TaSnS4 (P-3m1), neutral Sn vacancy, 24-atom cell, from the pure elements
functional: SevenNet-l3i5 (machine-learned potential)
remark: doubtful: it includes the strain energy of another functional's geometry
E_form: 4.7 eV

tetragonal Ga3P2Sb (I-4m2), neutral V_P, 30-atom cell, chemical potentials of the pure elements
functional: PBE+D3
remark: doubtful: it includes the strain energy of another functional's geometry
E_form: 2.7 eV

GeAsSe, neutral V_Ge (site 1 of 2) in a sheet, 24-atom cell, chemical potentials of the pure elements
functional: r2SCAN+D3(BJ)
remark: doubtful: it includes the strain energy of another functional's geometry
E_form: 2.7 eV

HfZr2TiO8 (Cmm2), neutral O vacancy (site 4 of 4), 24-atom cell, from the pure elements
functional: GGA-PBEsol
remark: doubtful: it includes the strain energy of another functional's geometry
E_form: 6.6 eV

GeSiCSn (P63mc), neutral Sn-on-Si antisite, 32-atom cell, from the pure elements
functional: MS2
remark: doubtful: it includes the strain energy of another functional's geometry
E_form: 1.4 eV

Na2SeO4 (Fddd), neutral Na interstitial, 28-atom cell, from the pure elements
functional: GGA-PBEsol
remark: doubtful: it includes the strain energy of another functional's geometry
E_form: 0.2 eV

monoclinic Hf3Si3P8 (C2), neutral Hf_Si (6-fold site), 28-atom cell, chemical potentials of the pure elements
functional: rev-vdW-DF2
remark: doubtful: it includes the strain energy of another functional's geometry
E_form: -2.3 eV

trigonal TiSiC2 (P3m1), neutral Si_Ti (site 2 of 2), 32-atom cell, chemical potentials of the pure elements
functional: SevenNet-0 (machine-learned potential)
E_form: 0.1 eV